Computed values

Hf2CN (P4/mmm)
functional: r²SCAN
remark: doubtful: it includes the strain energy of another functional's geometry
E_mix (ref. HfN and HfC, both Fm-3m): -76.18 meV per atom